Simulation summary

| Formula | Case | Functional | Remark | Result |
|---|---|---|---|---|
| non-crystalline In-Zn oxide of metal composition In:Zn = 2:1 | O atom (neighbours Zn at 1.98 Å (which has 4 O), In at 2.08 Å (4 O), In at 2.11 Å (6 O), In at 2.57 Å (5 O); 2.68 Å from the defect) at an O vacancy holding two H (charge +1; as two H on metals; the missing O was bonded to 2 In and 2 Zn; nearest metals Zn at 2.1 Å, In at 2.3 Å, In at 2.5 Å, In at 3.0 Å and Zn at 3.3 Å) | HSE06 on r2SCAN geometries | a learned potential made the glass; the structure isn't a minimum in HSE06; this form is never the stable one in HSE06 | s contribution to the local spin moment in the PAW sphere 0.001 electrons; p component of the local spin magnetization in the PAW sphere 0.078 electrons |
| sandwich of non-crystalline HfO2 between TiN(001) slabs (oxygen content raised by 5.2 atoms per nm²) | Si on Ti's site (0.9 Å outside the electrode's outer plane; nearest its centre are Si at 0.0 Å, O at 1.7 Å and O at 1.7 Å) in a stack | PBEsol on r2SCAN geometries | atoms' shifts narrowly missed their lab check; one small model of the interface; the stack has a lower, rebuilt form; includes a wider rearrangement of the stack; atoms move off their sites | defect-induced initial-state Ti 2p binding-energy shift for one atom 3.5 Å from the defect center (2nd highest value among 3 site types at that distance) 0.19 eV; defect-induced initial-state Ti 2p binding-energy shift for one atom 3.5 Å from the defect center (highest value among 3 site types at that distance) 0.72 eV |
| 4H-silicon carbide | yttrium atom occupying a silicon lattice site, 2a site, CN = 4 (C), d_avg = 1.88 Å | r2SCAN | - | shortest Y–C separation, defect charge +1 2.22 Å; displacement of Y from the lattice site in charge state +1 0.21 Å; shortest Y–C separation, defect charge 0 2.21 Å; displacement of Y from the lattice site in charge state 0 0.20 Å; shortest Y–C separation, defect charge -1 2.21 Å; displacement of Y from the lattice site in charge state -1 0.07 Å |
| monoclinic gallium(III) oxide | mercury atom occupying a gallium lattice site, Ga site in a shell of 6 O, mean radius 2.00 Å, charge states 0 and -1 with net moments of 1 μB and 0 μB respectively | HISS + one-dimensional multiphonon theory with HSE06 coupling | depends on where the coupling is taken; such values missed their lab check badly, and real capture can be far faster | direct NMP electron capture cross section, 300 K, charge state 0 7.9e-24 cm² |